Calculated properties

r²SCAN gives MgFeIrS₄ (space group Imma, No. 74) a crystal density of 5.20 g/cm3, an energy relative to competing phases of 72 meV/atom and a cohesive energy of the solid of 4.40 eV/atom.
HSE06+D3 predicts that IrTaTe₄ (space group C2/m, No. 12) has a crystal density of 10.02 g/cm3.
r2SCAN+rVV10 gives Na₃AgCu₂O₆ (space group C2/m, No. 12) a crystal density of 4.74 g/cm3, an energy relative to competing phases of 19 meV/atom and a cohesive energy of the solid of 3.72 eV/atom.
r²SCAN gives CuSiNS (space group Pca2₁, No. 29) a crystal density of 4.05 g/cm3, an energy relative to competing phases of 89 meV/atom and a cohesive energy of the solid of 4.82 eV/atom.